Calculated properties

[HSE06] BaCu₄As₂ [#166], S incorporated on the As sublattice, substitution level 1/8: DOS within ~0.4 eV of EF = 0.152 states/eV per atom
[r²SCAN] MgCd₃Te₄ [#8], As incorporated on the Te sublattice (site 3 of 4), substitution level 1/24: cell parameter a = 17.07 Å, lattice parameter b = 4.594 Å, unit cell dimension c = 7.978 Å, average distance from the dopant site to its 4 nearest neighbors = 2.600 Å, relative change in volume per atom = -0.952 %
[GGA-PBEsol] Ba₂CaF₆ [#71]: bulk elastic modulus = 67 GPa
[r²SCAN] RuCu4Al5 [Cm], neutral Cu-on-Al antisite (next to 5 Cu and 1 Ru), 30-atom cell: DOS within ~0.4 eV of EF = 0.328 states/eV per atom
[HSE06] La₄RuIr(100) surface [#65], film thickness 14.1 Å: work function φ = 2.62 eV
[GGA-PBEsol] Cd₂SSe [#59], neutral S antisite on the Se site, 32-atom simulation cell, with respect to the elemental phases: defect formation energy = -0.15 eV
[PET-MAD-S 1.6 (machine-learned potential)] Au2CuSn3 [Cmcm]: bulk elastic modulus = 82 GPa
[sX-LDA] In₂Al₂P₃As [#156]: calculated smallest direct gap = 1.646 eV